Calculated properties

formula  case  functional  remark  average length of the bonds undergoing the stretching vibration [Å]
hydroxylated α-cristobalite SiO₂(101) (single silanols, 4.9 OH/nm²)  band of the O-H stretch of weakly hydrogen-bonded OH bonded to La and Si (mixed with the O-H stretch of weakly hydrogen-bonded OH bonded to Si; one mode per cell) at the reacting site after the step La-O-H* + Hf(NMe2)4 → La-O-Hf(NMe2)3* + HNMe2 (earlier: LaCp3 binds at O-H and loses Cp as CpH, then H2O replaces the grafted group's Cp with OH, releasing CpH (twice)), cell area 1.6 nm²  rev-vdW-DF2  other bonds also changed, which the equation doesn't show; the product may have lower forms  0.982